* Au6AsPO8 (space group P23, no. 195): PBEsol (remark: doubtful) N(E) within ~0.4 eV of E_F 0.353 states/eV per atom